Simulation summary

cyclo[C(CH2CH3)(O)CCCHCHCH]_ad → CH3CH2C(O)CCCHCHCH_ad on the (321) surface of Mo by rev-vdW-DF2 (remark: not checked against measurements) → ΔEr (each adsorbed species calculated separately) -0.29 eV
amorphous In-Ga-Zn oxide (In:Ga:Zn = 2:3:1), Zn atom (neighbours O at 1.94, 1.94 and 1.98 Å; H at 1.62 Å; nearest metal Zn at 2.88 Å; 1.62 Å from the defect) at interstitial H (charge -1; as H on metal; nearest metals Zn at 1.6 Å, Ga at 1.9 Å, Zn at 2.3 Å, Ga at 2.8 Å and Ga at 3.0 Å) by r2SCAN (remark: not checked against measurements; a learned potential made the glass; usually not the lowest form at this charge; without the cell's charged background, about 0.2 eV higher per unit of positive charge; with the core hole its sign may differ) → Zn 1s binding energy shift without final-state effects, relative to the Zn average in the defect-free film 0.32 eV, initial-state zinc 1s core-electron binding energy minus that of the same atom without the defect 0.04 eV
thermal ALD of TiSi2 on Si-terminated C54-TiSi2(111) from Ti(CH3)2Cp2, then SiH3N(CH3)2, doses: 10 Pa for 2 s then 100 Pa for 10 s, with 5 s purges by a mean-field microkinetic model on r²SCAN+rVV10//rev-vdW-DF2 (worse than guessing on published processes) (remark: this model missed its lab check; the model has no sink for the precursor's carbon, so any that stays limits growth; saturation is unsure, as dense layers rebuild the surface; no growth of TiSi2, with solid SiC favoured; that may be false, as this functional puts deposition too far uphill) → net Si atom uptake per ALD cycle at 100 °C 0.00 atoms/nm², net Ti atom uptake per ALD cycle at 100 °C 0.00 atoms/nm², net Si atom uptake per ALD cycle at 200 °C 0.00 atoms/nm², net Ti atom uptake per ALD cycle at 200 °C 0.00 atoms/nm², net Si atom uptake per ALD cycle at 300 °C 0.00 atoms/nm², net Ti atom uptake per ALD cycle at 300 °C 0.00 atoms/nm²
V_O near the a-Al2O3/a-InGa3Zn2O8 interface, 6.7 Å into the amorphous InGa3Zn2O8 from interface 2, total charge +2, reaction: H in the O vacancy + H on a nearby anion → the vacancy + H2 by HISS + transition-state theory with a kT/h prefactor (remark: one path at one site in one model; the reactants have a lower arrangement; not checked against measurements) → log₁₀ of the forward reaction rate (s⁻¹) including zero-point energy at 125 °C -2.7, log₁₀ of the forward reaction rate (s⁻¹) including zero-point energy at 400 °C 3.9
amorphous Si3N4, reaction Si-N + NH3 → Si-NH2 + H-N of one molecule with one Si-N bond, at one 1.84 Å bond picked as typical, with the attacked Si bonded to 4 N, and the leaving N to 3 Si at angles of 102° and 118° to the bond by transition-state theory on r²SCAN+rVV10 (remark: not checked against measurements; a learned potential made the glass; other bonds change too; may be several orders of magnitude too high; the highest of 2 saddles; a higher saddle may lie on the way; no tunnelling or back reaction) → lg r at 25 °C (reaction frequency r per bond in s⁻¹, gas uptake equilibrated at 1 bar) -35.6
titanium trialuminide (I4/mmm, tetragonal), Fe_{Al} center, most stable of the symmetry-inequivalent sites by r2SCAN (remark: not checked against measurements) → Fe impurity formation energy, referenced to bulk Fe and bulk Al 1.08 eV
SiH2Cl2_ads → SiHCl2_ads + H_ads on silicon-terminated NiSi2(111) by r²SCAN+rVV10//rev-vdW-DF2 (remark: not checked against measurements) → ΔEr (each adsorbed species calculated separately) -0.96 eV
amorphous mixed oxide of indium, gallium and zinc in the atomic proportions 3:1:1, O atom (bonded to 4 In; 2.92 Å from the defect) at interstitial H (charge +1; as a hydroxyl; nearest metals In at 2.6 Å, In at 2.6 Å, In at 2.8 Å, In at 2.9 Å and In at 3.1 Å) by LAK on r²SCAN geometries (remark: such values missed their lab check; a learned potential made the glass) → C_Q(¹⁷O) 0.90 MHz
Si(001) 2×1 surface without co-adsorbates, reaction AsH* → As* + H* (decomposition of an adsorbed fragment; the group's H moves to a surface Si atom that is three or more bonds from its site) bridging neighbouring atoms of two dimers in one row (Si and Si), 2.36 nm² slab cell by transition-state theory on rev-vdW-DF2//r²SCAN+rVV10 (remark: r2SCAN+rVV10 missed its lab check on barriers; the path was followed in a higher electronic state; the reference surface relaxed to a lower form) → log₁₀ of the first-order rate constant for barrier crossing at 400 °C, in s⁻¹ 5.6, log₁₀ of the first-order rate constant for barrier crossing at 600 °C, in s⁻¹ 7.4, log₁₀ of the first-order rate constant for barrier crossing at 800 °C, in s⁻¹ 8.5, log₁₀ of the first-order rate constant for barrier crossing at 1000 °C, in s⁻¹ 9.3
Si–N hydrolysis of SiH2(NH2)-NHSiH3 (H-rich nitride/polysilazane cluster model) in pure water, 3 additional explicit water molecules, pure water, associative mechanism by PBE0-D3(BJ)/SMD//B3LYP-D4 (remark: this method missed its lab check) → product-complex free energy at 25 °C, referenced to the free reactants -35.3 kJ mol⁻¹
an adatom of Ti on free-standing monolayer GaSe by r²SCAN+rVV10 with spin–orbit coupling (remark: such values missed their lab check) → (+1/+2) double donor level above the valence band 0.07 eV, (+1/+2) double donor level below the conduction band 2.50 eV, (+2/+1) transition level referenced to vacuum -5.99 eV
nickel monosilicide (Pnma, orthorhombic), free-standing 0.84 nm thick (001) film, 12 atomic planes, both sides ending in Si 0.59 Å above the adjacent Ni plane as cut, ordered N overlayer adsorbed on the upper side at 5.9 atoms nm⁻², current in the [010] direction at 300 K by r2SCAN (remark: not checked against measurements) → ballistic conductance normalised to width 7.07 G₀/nm, ballistic conductance per unit cross-sectional area 0.656 ×10¹⁵ S/m², (G_bal/A)/(G_bal/A)_bulk 1.16, conductivity ratio σ/σ_bulk assuming equal, constant relaxation times 0.886
gas-phase dissociative ionization e⁻ + SbH2(tBu) → SbH2 + tBu⁺ + 2 e⁻ by r²SCAN-D4//ωB97X-D3(BJ) (remark: not checked against measurements) → reaction threshold energy from thermochemistry at 0 K 8.55 eV
amorphous In-Ga-Zn oxide (In:Ga:Zn = 4:1:1), In atom (bonded to 4 O; 3.51 Å from the defect) at an O vacancy (charge 0; the missing O was bonded to 4 In; nearest metals In at 1.7 Å, In at 1.9 Å, In at 2.4 Å, In at 2.7 Å and In at 3.5 Å) by HSE06 on r²SCAN geometries (remark: such values missed their lab check, which had only other elements; a learned potential made the glass) → C_Q(¹¹⁵In) -169 MHz
Al (Fm-3m), cleavage through a sheet of Cu on Al sites in the (111) plane, 3.63 Cu per nm² or 1 per 4 primitive cells of the plane, neutral cell, cut between atomic planes 2.30 Å apart by r2SCAN → traction at a rigid opening displacement of 0.25 Å 11.6 GPa, traction at a rigid opening displacement of 0.45 Å 14.4 GPa, traction at a rigid opening displacement of 0.5 Å 14.5 GPa, traction at a rigid opening displacement of 0.65 Å 13.8 GPa, traction at a rigid opening displacement of 0.9 Å 11.1 GPa, traction at a rigid opening displacement of 1.4 Å 6.18 GPa
amorphous mixed oxide of indium, gallium and zinc in the atomic proportions 1:4:1, O atom (bonded to 1 Ga and 2 Zn at 1.80 to 1.99 Å), pristine, quenched model 2 by r²SCAN with semicore states (remark: such values missed their lab check; a learned potential made the glass) → C_Q(¹⁷O) 3.65 MHz
amorphous mixed oxide of indium, gallium and zinc in the atomic proportions 1:1:4, Zn atom (bonded to 4 O; 3.25 Å from the defect) at an O vacancy (charge +2; the missing O was bonded to 1 In, 1 Ga and 1 Zn; nearest metals Ga at 1.9 Å, In at 2.1 Å, Zn at 2.3 Å, Zn at 3.2 Å and Zn at 3.3 Å) by r2SCAN (remark: such values missed their lab check; a learned potential made the glass; includes a lasting rearrangement of the glass) → C_Q(⁶⁷Zn) 16.5 MHz, asymmetry parameter η of the electric field gradient tensor 0.69
short-circuited Pd(001)/PbTiO3(001)/Pd(001) capacitor with a tetragonal P4mm film, 16 cation planes thick, ending in TiO2 below and PbO above, fcc Pd strained to fit the film, abrupt single-domain model, polarized toward the top interface by r²SCAN+rVV10 (remark: not checked against measurements) → Pz(film center)/Pz(bulk) 93 %
a-InGaZnO4 at a low density of 5.24 g/cm³, O atom (bonded to 1 In, 1 Ga and 1 Zn; 2.97 Å from the defect) at an O vacancy holding two H (charge 0; as two H on metals; the missing O was bonded to 2 In and 2 Zn; nearest metals Zn at 2.1 Å, In at 2.2 Å, Zn at 2.6 Å, In at 3.2 Å and Ga at 3.4 Å) by r2SCAN (remark: not checked against measurements; a learned potential made the glass; includes a lasting rearrangement of the glass; with the core hole its sign may differ) → O 1s binding energy shift without final-state effects, relative to the O average in the defect-free film 0.05 eV, initial-state oxygen 1s core-electron binding energy minus that of the same atom without the defect -0.05 eV
freestanding anatase (I41/amd) TiO2 (112) slab with 8 cation layers, nothing adsorbed on either face by LDA on r²SCAN+rVV10 geometries (remark: not checked against measurements) → surface energy σ (mean of both faces) 1.09 J/m², absolute vacuum-level difference between the two surfaces 0.02 eV
zinc-blende GaAs (F-43m), Nb on Ga's site, neutral, 2 unpaired electrons, 1e20 defects/cm³ by PBEsol (partly with r²SCAN force constants) + T-matrix and Boltzmann transport (remark: the same calculation in r2SCAN missed its lab check; leaves out scattering by the defect's spin or reorientation; from a small supercell, whose images affect the defect strongly) → phonon thermal conductivity degradation (T = 300 K) 30 %, thermal resistivity increment ΔW (300 K) 12 m K/kW
gaseous GeCl3Br, name: bromotrichlorogermane by PBE0-D3(BJ)//ωB97X-D3(BJ) → vertical ionization potential 11.05 eV
zircon (ZrSiO4), Br_{O} center by DD-RSH-CAM → closest bromine–silicon distance, charge state +1 2.16 Å, Δr(Br) from the lattice site, q = +1 0.35 Å, closest bromine–zirconium distance, charge state -1 2.47 Å, Δr(Br) from the lattice site, q = -1 0.30 Å
hydrogenated amorphous carbon with 36 atomic percent hydrogen (simulated as C96H54), one H2 molecule, static geometry at the minimum-energy site of one simulation cell, centre 2.41 Å from the closest atom of the guest-free glass, closest contact H···H = 2.23 Å by r²SCAN+rVV10 (remark: the glass is a bond-switching model) → net Bader charge on the molecule -0.01 e, molecular bond length d 0.748 Å, maximum host-atom displacement 0.06 Å, strain energy stored in the glass 0.00 eV